| Crystal | Symmetry | Case | Method | Remark | Result |
|---|---|---|---|---|---|
| wurtzite zinc monoxide | No. 186 | complex of substitutional copper on the zinc site and an oxygen vacancy defect (Cu(Zn)–Vac(O)), N↑ − N↓ equivalent to 1 μB at q = +2 and 0 μB at q = +1 | DD-r2SCAN | such barriers missed their lab check, and real ones can be far lower | classical capture barrier from the configuration-coordinate curves (electron capture at charge +2) 0.03 eV; Marcus capture barrier (electron capture at charge +2) 0.02 eV; Marcus capture barrier (hole capture at charge +1) 0.51 eV |
| diffusion of the pair of substitutional As and a vacancy on Si sites along the Σ5 (310)[001] symmetric tilt grain boundary in fluorite CoSi2 | - | - | PBEsol | not checked against measurements | segregation energy from the same defect in bulk CoSi2 (negative if bound) -1.63 eV |
| C_i near the SiO2/4H-SiC(1-100) interface | - | 0.9 Å into the 4H-SiC from interface 1, bonded to 3 C at charge +2, bonded to 3 C + 1 Si at charge -2, Fermi level at the VBM of 4H-SiC, against graphite | r²SCAN | one site in one model; includes a wider rearrangement of the stack; the defect moves or rebonds away from this site; not checked against measurements | formation energy (charge +1) 1.98 eV; formation energy (charge 0) 3.21 eV; formation energy (charge -1) 5.70 eV; formation energy (charge -2) 8.73 eV |
| amorphous Ni55W45 with one Ni atom replaced by Pt | - | averaged over sites | RPBE on r2SCAN geometries | the same calculation in r2SCAN missed its lab check; a learned potential made the glass; only 1 site gave a value; sites were chosen for an easy hop of the host's atom | activation energy of the vacancy hop relative to Ni's own (barrier difference less binding) 0.17 eV |
| single Nb atom on suspended single-layer InSe with one V_Se in the top face | - | at the saddle point for penetration through the sheet | r2SCAN+rVV10 | the highest hop lies on one face, not in the crossing | height above the sheet's mid-plane -4.02 Å; Bader charge of Nb 1.17 e; Hirshfeld moment of Nb 2.17 μB; net spin moment 3 μB; shortest Nb-Se distance 2.48 Å; shortest Nb-In distance 2.99 Å |
| gas-phase dissociative electron attachment e⁻ + GaCl2(iPr-amd) → GaCl2 + iPr-amd⁻ | - | iPr-amd: N,N'-diisopropylacetamidinato | B2GP-PLYP-D3(BJ)//ωB97X-D3(BJ) | not checked against measurements | thermochemical threshold energy at 0 K 2.53 eV |
| the gas-phase reaction AlMeCl2(PMe3) → AlMeCl2 + PMe3 | - | - | a collision-limit estimate on ωB97M-V//PBE0-D3(BJ) | not checked against measurements | log10 of an upper bound on the high-pressure rate constant in s⁻¹ (200 °C) 5.2; log10 of an upper bound on the high-pressure rate constant in s⁻¹ (300 °C) 7.6; log10 of an upper bound on the high-pressure rate constant in s⁻¹ (400 °C) 9.2 |
| gallium zinc oxide (amorphous, 1 Ga per 5 Zn) | - | O atom (of a hydroxyl; neighbours Zn at 1.94 Å (which has 4 O), Zn at 2.05 Å (4 O), Zn at 2.07 Å (4 O); H at 1.003 Å; 1.0 Å from the defect) at interstitial H (charge +1; as a hydroxyl; nearest metals Zn at 2.4 Å, Zn at 2.4 Å, Zn at 2.6 Å, Zn at 2.8 Å and Zn at 2.8 Å), 1 eV smearing, energy calibration from the experimental ZnO peak position | r2SCAN with a full core hole | not checked against measurements; a learned potential made the glass; includes a lasting rearrangement of the glass | peak cross-section of the O K-edge absorption (the only peak) 1.66 Mb |
| solid InF3 | R-3c | etch reaction InF3(s) + THF(g) → InF3(THF)(g) | r2SCAN+rVV10 | - | overall reaction energy per atom removed 2.26 eV |
| nickel monosilicide | No. 62 | off-center C_Ni paired with off-center O_Ni, MnP-type, 96-site supercell, r = 3.21 Å (lattice-site spacing 3.34 Å), sharing 1 host neighbour(s), C environment 4 Si, 1 Ni, O environment 3 Si | r²SCAN | - | change in the relaxation volume on pairing 0.8 Å³; largest displacement of a host atom 0.65 Å; Bader charge of C -2.54 e; shortest C-Si distance 1.88 Å; displacement of C off the lattice site 0.93 Å; Bader charge of O -1.72 e |
| an O vacancy in amorphous In-W oxide (In:W = 5:1) | - | - | DD-PBE0 | a learned potential made the glass; not checked against measurements; single trapped electrons weren't searched, and may be lower in hybrids; leaves out sites that trap nothing; at some sites another trap is over 1 eV lower | standard deviation over sites of the transition level (+2/0) 0.50 eV; standard deviation over sites of the transition level (+2/0, after any downhill hop at each charge) 0.47 eV; standard deviation over sites of the transition level (+2/0, with both charges kept at one site) 0.48 eV |
| bare molybdenum (110) substrate | - | band of the C-C stretch of CH bonded to two C and Mo (mixed with the bend of CH bonded to two C and two Mo; C-C stretch of CH bonded to two C and two Mo; the 2nd highest in wavenumber of 3 such; one mode per cell) at the reacting site after the step C5H5* → C5H4* + H* (earlier: Cp is adsorbed alone), 1.1 nm² supercell | r2SCAN+rVV10 | the product may have lower forms | mean length of the stretching bonds 1.433 Å; Cartesian force constant between the bond's two atoms (along the bond) 25.6 eV/Å²; share of the named motion in the band 43 % |
| silicon dangling bond back-bonded to three oxygen atoms near the interface of SiO2 with Si(110) | - | 4.3 Å into the amorphous SiO2 from interface 2, total charge 0, reaction: Si• + H2O → Si-OH + H | HISS | one path at one site in one model; an end point may not be fully relaxed; the path dips below its start; not checked against measurements | reaction energy (final less initial state) -0.55 eV |
| gaseous IrI4 | - | name: iridium tetraiodide | binary-encounter-Bethe (BEB) theory on G0W0 levels//ωB97X-D3(BJ) | not checked against measurements | peak total electron-impact ionization cross section 29.1 Å²; electron energy at the peak of the ionization cross section 55 eV |
| periclase (magnesium monoxide) | - | substitutional nickel on the magnesium site (Ni(Mg)), most favourable atomic arrangement for each defect charge | r²SCAN | the supercell may bias an open shell's anisotropy; not checked against measurements | lowest principal value of the elastic dipole (positive if it expands the crystal) (charge -1, Fermi level at the valence band top) 0.8 eV; middle principal value of the elastic dipole (positive if it expands the crystal) (charge -1, Fermi level at the valence band top) 5.1 eV; highest principal value of the elastic dipole (positive if it expands the crystal) (charge -1, Fermi level at the valence band top) 6.0 eV |
| gold dialuminide | No. 225 | substitutional zirconium on the gold site (Zr(Au)) | r²SCAN | - | Bader charge of Zr 0.43 e; magnetic moment of Zr 0 μB; relaxation volume 8.6 Å³; shortest Zr-Al distance 2.67 Å |